DFT results

Formula & Case & Method & Remark & Result \\
\hline
oxygen vacancy in TiN(111)/a-HfO₂/TiN(111) stack with 5.2 extra O atoms per nm² & interface #2, 1.6 Å from the electrode's outermost atomic layer, first shell of 3 Hf and 3 Ti, 8.6×10¹³/cm² & LAK & one site in one model & electrons donated by the defect to the electrode (Bader) 0.55 \\
V_O in an o-phase Hf₀.₅Zr₀.₅O₂ MIM capacitor (TiN(111) electrodes, 5.6 added O per nm²) & site bound to 2 Hf and 2 Zr in the o-Hf₀.₅Zr₀.₅O₂ layer, 4.1 Å away from the electrode's terminating plane at interface 1, defect density 6.3 × 10¹³ cm⁻² & LAK & one site in one model & electrons donated by the defect to the electrode (Bader) -0.83 \\
Cl in place of O in the a-HfO₂ stack between TaN(001) electrodes & interface #1, 2.0 Å from the electrode's outermost atomic layer, first shell of 3 Hf and 1 Ta, 8.0×10¹³/cm² & r2SCAN & one site in one model & electrons donated by the defect to the electrode (Bader) 0.33; closest-neighbor bond length of the Cl atom, to Ta 2.46 angstrom; Q_Bader(Cl) -0.73 e \\